Formula & Space group & Functional & Theoretical min. direct gap [eV] \\
\hline
AsCl$_5$ & Pmmn & HSE06 & 2.39 \\